Simulation summary

PBEsol gives the band of the Hf-O stretch of OH bonded to Hf (mixed with the bend of OH bonded to Hf; the 3rd highest in wavenumber of 3 such; 2 modes per cell) at the reacting site before the step Hf-O-H* + SiCl4 → Hf-O-SiCl3* + HCl (earlier: HfCl4 binds at O-H and loses Cl as HCl, then H2O replaces the grafted group's Cl with OH, releasing HCl (three times)) on low-cristobalite SiO2(101) (single-silanol coverage: 4.9 nm⁻²) (in-plane cell area of 1.6 nm²) (remark: not checked against measurements; rough, from few k-points) an IR intensity per cell summed over both in-plane directions of 410 km/mol.

rev-vdW-DF2 predicts that the band of the rock of SiH2 bonded to two Ge (one mode per cell) at the reacting site before the step SiH2* → SiH* + H* (bridging neighbouring atoms of two dimers in one row (Ge and Ge)) on otherwise clean Si(001)-2×1 (2.4 nm² cell) (remark: not checked against measurements) has an infrared intensity per cell for polarization perpendicular to the surface of 0.5 km/mol.